- MnFeCo2 (P4/mmm), (221) surface: r2SCAN meta-GGA surface formation energy 2.71 J/m2
- orthorhombic BaUO4 (Pbcm): r2SCAN meta-GGA net magnetization 0.00 μB/atom
- orthorhombic NbCoSi (Pnma), (210) slab, no spin: r2SCAN meta-GGA work function φ 4.63 eV
- hexagonal Mg4Pt2GaGe (P-6m2): isotropic Eliashberg theory in r2SCAN r2SCAN superconducting transition temperature from isotropic Eliashberg theory 0.0 K
- Ga2S5 (C2/m): r2SCAN with independent particles and HSE06's gap, at long wavelengths IPA birefringence Δn(0) in the static limit 0.862, index of refraction n(λ → ∞) at the independent-particle level 2.85
- tetragonal ZrAl2Si (I-4m2): r2SCAN meta-GGA theoretical energy gap 0.00 eV
- Y3InSe6 (Cmc21), (221) surface: r2SCAN+rVV10 surface formation energy 0.62 J/m2
- orthorhombic HfTi2N (Cmmm): the Boltzmann equation for a metal (r2SCAN, scaled by Ziman's formula, with PBEsol's spin-orbit correction) Ziman resistivity ρ_e-ph at T = 77 K (r²SCAN plus SOC correction, if any) 2.43 micro-ohm cm